Computed values

compound & space group & case & theory & workfunction [eV] \\
\hline
DyZn2 & No. 74 & (001) face, 2 Zn termination above Dy & DFT-r2SCAN & 4.1 \\
Y3Ge4 & Cmcm & (010) surface, ending in Y over 2 Ge & DFT-r2SCAN & 2.7 \\